First-principles data

Within RPBE//rev-vdW-DF2, Rh(CH2CHCH2)3* → Rh(CH2CHCH2)2(CH2CHCH)* + H* on Rh(211) precovered with 7.9 NH/nm² (in-plane cell area 1.78 nm²) (remark: the layer rearranges into a higher form than its reference, and a lower one may exist; the barrier may be too low, as DFT didn't follow the whole path; it binds differently on the clean surface) is found to have a ΔΔE_TS (covered − clean, each vs. gas phase) of 3.46 eV. Within DFT (r2SCAN), interstitial C in zinc-blende GaAs (F-43m) (net spin 2 μB at charge 0 and 1 μB at charge -1) (remark: the spin is unsure; such energies were too low in their lab check) is found to have a vertical photoionization energy for electron emission from charge state -1 of 0.48 eV and a vertical PL energy, valence band hole captured by the defect at q = -1 of 0.48 eV. gaseous GeMe3(SiMe3) (name: trimethyl(trimethylsilyl)germane) was studied in G0W0@ωB97X-D3(BJ)//ωB97X-D3(BJ), where its EB of occupied level 7 (numbered from the HOMO, degenerate levels grouped) equals 14.6 eV, its EB of occupied level 8 (numbered from the HOMO, degenerate levels grouped) equals 14.9 eV and its EB of occupied level 9 (numbered from the HOMO, degenerate levels grouped) equals 16.5 eV. A Cl atom (in Cl4Mo; bonded to Mo, and to 2 Ag of the surface) of the adsorbed product of the step MoCl5 → MoCl4* + Cl* on bare Ag(111) (coverage 0.87 per nm²) was studied in r²SCAN ΔSCF on r²SCAN+rVV10 geometries (remark: its lab check passed, but had no case like this; may be in another magnetic state; the product may have lower forms), where its EB(Cl 2p3/2) (EF = 0, calibrated to one experimental line) equals 196.47 eV. Li on Al's site next to Zn on Al's site in wurtzite AlN (P63mc) (charge 0, spin 3/2, about Cs symmetry, nucleus: N with 3 Al at 1.89 to 1.92 Å and 1 Li at 2.13 Å, with the most spin, mean of 2 alike) was studied in hybrid DFT (HSE06), where its isotropic hyperfine parameter A_iso of ¹⁴N equals 6.36 MHz, its axial part b of the ¹⁴N hyperfine interaction (A∥ = a_iso + 2b) equals 11.6 MHz, its ¹⁴N quadrupole coupling constant e²qQ/h equals 5.59 MHz, its EFG asymmetry parameter η equals 0.01, its local spin population from Voronoi analysis equals 0.741 electrons and its s-projected spin magnetization within the atom's PAW sphere equals 0.016 electrons. Within RPBE//rev-vdW-DF2, the reaction (CH3)2NNH2* → N(CH3)2* + NH2* on Mo(110) precovered with 4.5 N(CH3)2 per nm² (in-plane cell area 1.12 nm²) (remark: the layer rearranges into a higher form than its reference, and a lower one may exist; any barrier to entering the layer is left out; only an estimate, as no saddle converged) is found to have an energy of the activated complex relative to the reactant in the gas phase of 1.54 eV. Within DFT (r2SCAN), C diffusion along the Σ3(112)[1-10] symmetric tilt GB in fcc Ir (remark: this method missed its lab check) is found to have a C_i migration barrier, [1-10] direction of 0.43 eV and a C_i migration barrier, [11-1] direction of 1.78 eV. An In atom (bonded to 6 O and 1 H; to 6 O without the defect; 1.89 Å from the defect) at an O vacancy holding one H (charge -1; as H on metal; the missing O was bonded to 2 In and 1 Ga; nearest metals Ga at 1.9 Å, In at 2.1 Å, In at 2.3 Å, In at 3.2 Å and Ga at 3.3 Å) in amorphous In-Ga oxide (In:Ga = 2:1) was studied in LAK on r²SCAN geometries (remark: such values missed their lab check, which had only other elements; a learned potential made the glass; metals trap two of the electrons, and in HSE06 such forms are almost never as stable as charge +1), where its ¹¹⁵In NMR quadrupolar coupling parameter C_Q equals 183 MHz.